Calculated properties

a-SiO2 with F at an areal density of 4.1 × 10¹⁴ cm⁻², etch step (*O)SiF3 + H2O(g) → *OH + SiF3(OH)(g) (H2O breaking the last Si-O back bond; once the site has reacted with 1 HF), at the silicon atom originally bound to fluorine at 1.56, 1.57 and 1.57 Å and to oxygen at 1.61 Å, with the 1.61 Å bond being cleaved, 1.45 nm² slab model by transition-state theory on rev-vdW-DF2//r2SCAN+rVV10 (remark: r2SCAN+rVV10 missed its lab check on barriers; one patch of a glass that a learned potential made; one site of one small amorphous model; the surface is metastable, as it has a lower form) → base-10 logarithm of the reaction rate in s⁻¹ per unoccupied site, starting from the gaseous reactant at 1 Torr and 25 °C -7.5, base-10 logarithm of the reaction rate in s⁻¹ per unoccupied site, starting from the gaseous reactant at 1 Torr and 250 °C -3.4, base-10 logarithm of the reaction rate in s⁻¹ per unoccupied site, starting from the gaseous reactant at 1 Torr and 600 °C -1.1, log₁₀ of the surface reaction rate constant k (s⁻¹) from the adsorbed state at 25 °C -0.8, log₁₀ of the surface reaction rate constant k (s⁻¹) from the adsorbed state at 250 °C 4.7
Si(100)-(2×1):H with one H on each dimer atom, etch step (*Si)2(*SiH)SiH + NH3(g) → (*Si)2SiH(NH2) + *SiH2 (NH3 breaking the Si-Si dimer bond), lateral cell area of 1.18 nm² by transition-state theory on r2SCAN+rVV10 (remark: this method missed its lab check on barriers) → log10 of the rate per vacant site in s⁻¹ for barrier crossing from the gas phase, 1 Torr and 25 °C -11.4, log10 of the rate per vacant site in s⁻¹ for barrier crossing from the gas phase, 1 Torr and 250 °C -5.2, log10 of the rate per vacant site in s⁻¹ for barrier crossing from the gas phase, 1 Torr and 600 °C -1.8, log10 k (k in s⁻¹) at 25 °C, starting from the adsorbed state -5.0, log10 k (k in s⁻¹) at 250 °C, starting from the adsorbed state 2.2
H-covered Si(001)-2×1, reaction PH3(g) + H* → PH2* + H2(g) (exchange with a surface group; the two bonds swap partners) at a surface Ge atom next to Ge, 2.36 nm² slab cell by transition-state theory on ωB97M-V//r2SCAN+rVV10 (remark: not checked against measurements) → log₁₀ of the rate of crossing the barrier from the gas, per free site, in s⁻¹, at p = 1 Torr and T = 400 °C -14.3, log₁₀ of the rate of crossing the barrier from the gas, per free site, in s⁻¹, at p = 1 Torr and T = 600 °C -10.2, log₁₀ of the rate of crossing the barrier from the gas, per free site, in s⁻¹, at p = 1 Torr and T = 800 °C -7.7, log₁₀ of the rate of crossing the barrier from the gas, per free site, in s⁻¹, at p = 1 Torr and T = 1000 °C -5.8, log10 k (s⁻¹) for barrier crossing from the adsorbed state, 400 °C -6.7, log10 k (s⁻¹) for barrier crossing from the adsorbed state, 600 °C -2.4
Br-terminated Ge(100)-(2×1) (one Br per dimer atom), etch step (*Ge)2(*GeBr)GeBr + HBr(g) → (*Ge)2GeBr2 + *GeHBr (HBr breaking the Ge-Ge dimer bond), periodic slab with a lateral area of 1.28 nm² by transition-state theory on HSE06-D3(BJ)//r2SCAN+rVV10 (remark: r2SCAN+rVV10 missed its lab check on barriers) → base-10 logarithm of the reaction rate in s⁻¹ per unoccupied site, starting from the gaseous reactant at 1 Torr and 25 °C -24.3, base-10 logarithm of the reaction rate in s⁻¹ per unoccupied site, starting from the gaseous reactant at 1 Torr and 250 °C -12.7, base-10 logarithm of the reaction rate in s⁻¹ per unoccupied site, starting from the gaseous reactant at 1 Torr and 600 °C -6.3, log₁₀ of the surface reaction rate constant k (s⁻¹) from the adsorbed state at 25 °C -19.2, log₁₀ of the surface reaction rate constant k (s⁻¹) from the adsorbed state at 250 °C -6.2